Within HSE06@PBE, a high-pressure rhombohedral KO₃Cl(11-20) slab (5.7 Å thick layer) is found to have an E_vac − E_VBM of 7.66 eV.
a rhombohedral SnMgAs₂(11-20) slab in #160 (6.4 Å thick layer) was studied in SevenNet-l3i5 (machine-learned potential), where its E_surf equals 0.43 J/m2.